Calculated properties

| Compound | Space group | System | Method | Remark | Result |
|---|---|---|---|---|---|
| monoclinic Ga2O3 | - | Al(Ga)–C(O) pair | hybrid DFT (HSE06) | Al_Ga–C_O(+2) has rearranged away from the named sites; the host may rearrange around Al_Ga–C_O(+2) | metastable transition level above valence band (+3/+2) 2.31 eV; metastable transition level below conduction band (+3/+2) 1.88 eV; metastable transition level above valence band (+2/+1) 2.68 eV; metastable transition level below conduction band (+2/+1) 1.51 eV |
| In2AsP | P-4m2 | (100) surface, ending in InAs over InP, from the bulk band edges | r2SCAN+rVV10 | - | ionization potential 5.20 eV |
| MgB2C2 | Cmce, orthorhombic | Mg(i), growth conditions giving the lowest defect formation energy | r2SCAN with HSE06 band edges | further charges may be stable | formation energy with Fermi level at valence band top (charge +2) -1.72 eV; formation energy with Fermi level at valence band top (charge +1) -0.16 eV |
| Ba2ZnTeO6 | Fm-3m | (111) surface, ending in half a plane of Zn over BaO3 | DFT (r2SCAN) | - | surface energy 0.95 J/m² |
| zinc-blende ZnS | F-43m | Ag on Zn's site next to a vacancy of Zn | hybrid DFT (HSE06) | the host may rearrange around Ag_Zn–v_Zn(0); Ag_Zn–v_Zn can rearrange into a lower defect | binding energy (positive if they attract) (Ag_Zn(0) + v_Zn(0) → Ag_Zn–v_Zn(0)) 0.58 eV |
| Y6OsI10 | P-1 | (010) surface, ending in I over I and YI, from the bulk band edges | hybrid DFT (HSE06) | - | electron affinity 3.67 eV |
| Sc2V2O7 | P-1 | (100) surface, ending in O over O and Sc | r2SCAN+U | - | surface energy 1.11 J/m² |
| Sr5YSe6 | C2/m | (10-1) surface, ending in Se over Sr5YSe4 | r2SCAN+rVV10 | - | surface energy 0.56 J/m² |
| CdAlSbS | R3m, rhombohedral | C(Sb), growth conditions giving the lowest defect formation energy | r2SCAN+rVV10 with HSE06 band edges | - | formation energy with Fermi level in mid gap 2.57 eV |
| hexagonal La2O3 | P-3m1, trigonal | Ge(La)–Y(La) pair | hybrid DFT (HSE06) | - | binding energy (positive if they attract) (Ge_La(+1) + Y_La(0) → Ge_La–Y_La(+1)) 0.18 eV |
| beta-Si3N4 | - | O(N)–O(i) pair | hybrid DFT (HSE06) | - | binding energy (positive if they attract) (Fermi level at the valence band's top) -0.38 eV |
| wurtzite GaN | - | As(N)–Be(Ga) pair | hybrid DFT (HSE06) | As_N–Be_Ga(+4) can rearrange into a lower defect; As_N–Be_Ga(+4) has rearranged away from the named sites; As_N–Be_Ga(+4) may not be converged; As_N–Be_Ga can rearrange into a lower defect | transition level above valence band (+4/+2) 0.24 eV; transition level below conduction band (+4/+2) 2.96 eV |